{"formula": "TaNbIn", "sg": "I4mm, tetragonal", "xc": "SOGGA", "ΔHf [eV atom⁻¹]": 0.04}